Simulation summary

(111) surface of copper, initially bare, with 9.1 chlorine atoms added per square nanometer, recoil ejection of Cl from the surface, 3.021 eV primary knock-on atom Cl in the topmost position, 3 Cl–Cu bonds to the slab, directed along the normal toward vacuum, 0.66 nm² cell, 0 K, one simulation; r²SCAN molecular dynamics; magnetisation integrated within the Cl's atomic spheres at t = 14.62 fs: 0.00 μB; magnetisation integrated within the Cl's atomic spheres at t = 28.21 fs: 0.00 μB; magnetisation integrated within the Cl's atomic spheres at t = 48.31 fs: 0.00 μB; magnetisation integrated within the Cl's atomic spheres at t = 73.52 fs: 0.36 μB; magnetisation integrated within the Cl's atomic spheres at t = 100.31 fs: 0.45 μB